Computed values

Compound & Space group & Case & Functional & Result \\
\hline
ordered Sn$_{0.2}$Si$_{0.8}$C & I-4m2 & neutral vacant carbon site (Va$_\text{C}$) (site 1 of 3), 50-site supercell & HSEsol & calculated width of the largest electronic gap close to E$_{F}$ 1.255 eV; calculated ε(lowest unoccupied) − ε(highest occupied) 0.406 eV; net spin magnetization integrated over the cell 2 Bohr magnetons; largest local magnetic moment (spin contribution) 0.071 Bohr magnetons \\
ordered Ge$_{1.5}$Si$_{1.5}$N$_{4}$ & Pm & - & HSE03 & calculated width of the largest electronic gap close to E$_{F}$ 4.627 eV; calculated ε(lowest unoccupied) − ε(highest occupied) 4.627 eV \\